Within ωB97M-V/SMD//B3LYP-D4 with 12 explicit outer waters, the conversion of [Ni(H₂O)₆]²⁺ to the neutral complex [Ni(H₂P₂O₇)(H₂O)₅] in aqueous solution by uptake of H₂P₂O₇²⁻ and loss of H₂O (ligand, in any protonation state: pyrophosphate) (remark: this method missed its lab check; the method's mean absolute error on like measurements is 1.8 log units) is found to have a log₁₀ K_bind (25 °C) of 5.3 and a standard reaction Gibbs energy at 25 °C of -30.2 kJ mol⁻¹.
dissociative electron capture by gaseous (COF)₂ to give CFCFO⁻ and atomic oxygen (parent molecule: oxalyl fluoride) was studied in ωB97M-V//ωB97X-D3(BJ) (remark: not checked against measurements), where its 0 K thermochemical threshold energy equals 5.35 eV.
N_O in amorphous In-Zn oxide (In:Zn = 5:1) (O site originally coordinated by two Zn at 1.97 and 2.01 Å and two In at 2.16 and 2.18 Å) was studied in HSE06 hybrid DFT (remark: a learned potential made the glass; not checked against measurements, and a related check on crystals missed; the RPA puts such levels lower in energy; one site in one model), where its (+/−) defect level below the bottom of the conduction band equals 0.32 eV.
Within DFT (PBEsol), oxygen-deficient ferroelectric o-phase Hf₀.₅Zr₀.₅O₂ (Pca2_1), uncompensated, O-site vacancy fraction 3.12% ((001) film, +2% biaxial strain, one Hf₁₆Zr₁₆O₆₂ SQS) (remark: not checked against measurements) is found to have a tr(ε^S)/3 (static, relative) of 26.5, a static dielectric constant normal to the film at fixed strain of 26.2, a one third of the trace of the optical dielectric tensor of 5.83, a long-axis (a) static dielectric constant, strain-clamped of 23.3, a clamped static relative permittivity along b of 29.9 and a static k value along the polar c axis at fixed strain of 26.2.
Within DFT-LDA, vacancy-compensated antipolar Pbca-ZrO₂ (3.12 cation% Gd, 3.12 cation% Sc, 1.56% of O sites vacant) (zero pressure, one Zr₃₀GdScO₆₃ SQS) (remark: not checked against measurements; 4f levels left out) is found to have a calculated energy gap (counting any defect levels) of 3.36 eV.
Within r²SCAN on HSE06 geometries, Au replacing Hf in monoclinic hafnium oxide (charge -2, spin 1/2, about C1 symmetry, nucleus: O with 2 Hf at 1.99 to 2.06 Å and 1 Au at 2.08 Å, 2.08 Å from the atom with the most spin) is found to have a nuclear quadrupole coupling constant of ¹⁷O of -3.65 MHz and an integrated spin magnetization in the atom's Voronoi volume of 0.117 electrons.
Within DFT (PBEsol), rocksalt MgO with 1 Mg replaced by Ba in a supercell of 16 formula units (stress-free, space group Im-3m, pseudocubic axes a ≤ b ≤ c) (remark: the same calculation in r2SCAN+rVV10 missed its lab check) is found to have a soft-mode frequency (E ∥ a) of 101 1/cm, a soft-mode frequency (E ∥ b) of 101 1/cm, a soft-mode frequency (E ∥ c) of 101 1/cm, an a-axis soft-mode contribution normalized to the a-axis ionic dielectric constant of 0.39, a Δε_soft/ε_ion along b of 0.39 and a fraction of the c-axis ionic permittivity due to the soft mode of 0.39.
thermal ALD of Rh on Rh(111) from Rh(hfac)(CO)2, then HCHO (doses: 10 Pa for 2 s then 100 Pa for 10 s, with 5 s purges, hfac: hexafluoroacetylacetonate) was studied in a mean-field microkinetic model on optB88-vdW//rev-vdW-DF2 (worse than guessing on published processes) (remark: this model missed its lab check; the model has no sink for the precursor's carbon, so any that stays limits growth; no growth of Rh, with solid C favoured; that may be false, as this functional puts deposition too far uphill; a gap in growth may be false, as a full layer can jam in the model), where its net Rh gain per ALD cycle at a substrate temperature of 300 °C equals 0.00 atoms/nm².
interstitial H in amorphous InGaZnO4 was studied in HSE06 hybrid DFT (remark: a learned potential made the glass; not checked against measurements; the RPA puts such levels lower in energy), where its intersite standard deviation of the (+1/-1) level position (hydride centres only in the -1 state) equals 0.18 eV.
Within transition-state theory on r²SCAN+rVV10, the reaction O-HfCl3* + HCOOH → O-HfCl2(O2CH)* + HCl (co-reactant's ligand exchange; following O-H* + HfCl4 → O-HfCl3* + HCl; the grafted Hf is bonded to one O and one OH of the surface) on SiO₂(101) surface (α-cristobalite) bearing 4.9 OH/nm² as single silanols (1.63 nm² surface cell) (remark: this method missed its lab check on barriers; the products lie above the transition state; the saddle may be that of another motion) is found to have a common logarithm of the barrier-crossing frequency per free site, in s⁻¹, from the gas at 1 Torr and 200 °C of 3.1, a common logarithm of the barrier-crossing frequency per free site, in s⁻¹, from the gas at 1 Torr and 300 °C of 2.8, a common logarithm of the barrier-crossing frequency per free site, in s⁻¹, from the gas at 1 Torr and 400 °C of 2.6, a common logarithm of the rate constant in s⁻¹ for the adsorbed reactant to cross the barrier at 100 °C of 1.6, a common logarithm of the rate constant in s⁻¹ for the adsorbed reactant to cross the barrier at 200 °C of 4.0 and a common logarithm of the rate constant in s⁻¹ for the adsorbed reactant to cross the barrier at 300 °C of 5.6.
Within r²SCAN+rVV10//rev-vdW-DF2, Al(C₂H₅)₂(CH₃) on Al-terminated Al₃Ta(110) (remark: the same calculation in rev-vdW-DF2 missed its lab check) is found to have an adsorption energy ΔE_ads (exothermic negative) of -1.54 eV and a formation energy with Al(s), CH₄(g) and H₂(g) as reference states of 2.43 eV.
Within r2SCAN meta-GGA, the Σ3 (110)/(114)[1-10] asymmetric tilt grain boundary in bcc Mo is found to have a largest interstitial void radius, measured to the nearest nucleus of 2.13 angstrom.
Within r²SCAN on r²SCAN+rVV10 geometries, an O atom (in C9H24NO3Si, which has no bond to the surface; bonded to C and Si; one of 3 alike) of reacted (3-aminopropyl)triethoxysilane (turned into C9H24NO3Si (with H from the slab, with no bond to the surface)) on H/Ru(0001) (1 ML, fcc hollow) (θ = 0.63 nm⁻²) (remark: other products may be lower; the hole is probably overscreened in this small cell) is found to have a final-state Bader charge of O, including the core-hole charge of -0.81 e and a number of electrons gained by the adsorbate on core-hole formation from Bader analysis, which overestimates the charge transfer of 0.37.
Within ωB97M-V/SMD//B3LYP-D4, aqueous-phase scission of the silicon–oxygen bond in Si(OSiH₃)(OH)₂-OSiH₃ (a molecular model for SiO₂) by NH₃ (with 3 extra explicit water molecules and 1 M etchant, via an associative route) (remark: this method missed its lab check) is found to have a gas-phase ΔEel part of the activation Gibbs energy at 25 °C of 25.0 kJ mol⁻¹, an implicit solvation contribution to the free energy barrier at 25 °C of 12.9 kJ mol⁻¹, a ZPE part of the Gibbs barrier (25 °C) of 11.6 kJ mol⁻¹, a ΔH_therm contribution to ΔG‡(25 °C) of -12.4 kJ mol⁻¹ and an entropic contribution (−TΔS‡) to the Gibbs free energy of activation at 25 °C of 84.8 kJ mol⁻¹.
Pt vacancy in PtAl2 (Fm-3m) was studied in PBEsol + transition-state theory with r²SCAN vibrations (remark: the same calculation in r2SCAN missed its lab check on diffusion in compounds; a lower path may exist), where its log10 of the defect diffusion coefficient in cm²/s at 300 °C equals -24.8.
Within scalar-relativistic r²SCAN, the isolated neutral Ca–Ge diatomic system (lowest-lying state found, unrestricted orbitals) is found to have an excess of α over β electrons at an interatomic distance of 1.2 Å of 0.00, an excess of α over β electrons at an interatomic distance of 1.3 Å of 0.00, an excess of α over β electrons at an interatomic distance of 1.4 Å of 0.00, an excess of α over β electrons at an interatomic distance of 1.5 Å of 0.00, an excess of α over β electrons at an interatomic distance of 1.6 Å of 0.00 and an excess of α over β electrons at an interatomic distance of 1.8 Å of 0.00.